crystal; symmetry; theory; result
BeZn2CdSeTe3; Cm; HISS; "hole effective mass mh* harmonically averaged over directions 0.365 m₀; Hill-averaged shear modulus GH 25.73 GPa; Hill Young's modulus EH 66.50 GPa; ω_max(Γ) of the simulation cell 443.6 1/cm; energy of mixing ΔE_mix (reference states: BeZn3SeTe3 and BeCd3SeTe3, both in space group Cm) 11.72 meV atom⁻¹; Poisson's ratio (Voigt–Reuss–Hill average) 0.292"
Pb3Nb2O8; R-3m; TM; hole effective mass mh* harmonically averaged over directions 0.951 m₀